DFT results

Within OFR2, Si incorporated on the As sublattice (Si_As) (next to 6 Hf) in Hf3ZrBi2As2 [P3m1, No. 156] (1 out of 8) is found to have a density of states N(E) averaged over approximately EF ± 0.4 eV of 0.370 states/eV per atom.

Co incorporated on the Ni sublattice (Co_Ni) in Zr5NiSb3 [P63/mcm, No. 193] (x_Co = 16.7%) was studied in MGGAC, where its density of states N(E) averaged over approximately EF ± 0.4 eV equals 0.640 states/eV per atom.

Within rVV10, As incorporated on the Te sublattice (As_Te) (site 1 of 2) in TiTe2 [P63mc, No. 186] (1 out of 16) is found to have a density of states N(E) averaged over approximately EF ± 0.4 eV of 0.498 states/eV per atom.

Within PBEsol, Ba substituting for Sr (site 1 of 2) in LiSr3Ru2O9 [P-3] (1 in 9) is found to have a density of states N(E) averaged over approximately EF ± 0.4 eV of 0.558 states/eV per atom.